DFT (r2SCAN) predicts that orthorhombic Ga₂Al₃P₄As (#44) has a min. optical phonon freq. at Γ (imag. as negative) of 81.30 cm-1, a mean electronic dielectric constant ε∞ of 8.289 and a directionally averaged long-wavelength refractive index of 2.879.
DFT (r2SCAN) gives tetragonal SnSi₇ (tin silicide) (#115) (+2.4% biaxial strain in the (001) plane) a min. optical phonon freq. at Γ (imag. as negative) of 86.29 cm-1, a mean phonon thermal conductivity κph at a temperature of 300 K of 46.88 W m-1 K-1, a lattice contribution to the thermal conductivity normal to the c axis at room temperature of 57.59 W m-1 K-1, a c-axis κ_lat at room temperature of 25.47 W m-1 K-1 and a direction-averaged lattice contribution to the thermal conductivity at room temperature with every element isotopically pure of 51.20 W m-1 K-1.